Formula & Method & Remark & Thermochemical threshold energy at 0 K [eV] \\
\hline
gas-phase electron-impact dissociative ionization TaCl$_{4}$I + e⁻ → Cl⁺ + TaCl$_{3}$I + 2e⁻ & r2SCAN-D4//ωB97X-D3(BJ) & not checked against measurements & 16.74 \\